| crystal | symmetry | functional | result |
|---|---|---|---|
| Ni6GaGe | P4/mmm | r2SCAN | plasma frequency 2.65 eV; root-mean-square Fermi velocity 2.08 ×10⁵ m/s; ρ·λ 17.2 ×10⁻¹⁶ Ω m²; lowest plasma frequency ω_p 2.61 eV; max. plasma freq. 2.68 eV; resistivity–mean free path product along the best axis 17.1 ×10⁻¹⁶ Ω m² |
| Sr3Sn2S7 | Pbam | r2SCAN | electron effective mass along c 0.19 m_0; electron effective mass along a 0.23 m_0; electron mass parallel to the b-axis 0.26 m_0 |